Hf1 O6 Sn1 Zn2 in R3, no. 146, neutral Hf vacancy (V_Hf), supercell size: 40 atoms by hybrid DFT (HSE06) -> calculated widest gap in the density of states around EF 2.487 eV, calculated gap between the highest occupied and lowest unoccupied levels 0.000 eV, total spin moment per cell 4 μB, maximum site-projected spin moment 0.641 μB
Al3 Ga1 N3 P1 in P3m1, no. 156 by DFT-PBE -> lattice parameter along the a axis 3.311 angstrom, c lattice constant 11.00 angstrom, mass density 3.557 g/cm^3, mean NN distance 1.978 angstrom, shortest interatomic distance 1.905 angstrom
Hf1 O8 Ti3 in Cmmm, no. 65 by DFT-PBE -> calculated band gap 1.93 eV
SnSi in I-4m2 by DFT (r2SCAN) -> electronic DOS in a window of about ±0.4 eV centered on the Fermi energy 0.395 states/eV per atom